Calculated properties

a 5-layer stack of MoSe2 in AbA BcB CaC AbA CaC stacking, sites lettered from the bottom, anions in capitals
functional: rev-vdW-DF2 with spin-orbit coupling
remark: not checked against measurements
conduction band minimum at 0.56 of the way along Γ–K relative to the top vacuum level: -4.338 eV
proportion of the conduction-band-edge state localised in layer 1 from the bottom: 26 %
proportion of the conduction-band-edge state localised in layer 2 from the bottom: 39 %
proportion of the conduction-band-edge state localised in layer 3 from the bottom: 24 %
proportion of the conduction-band-edge state localised in layer 4 from the bottom: 9 %
proportion of the conduction-band-edge state localised in layer 5 from the bottom: 3 %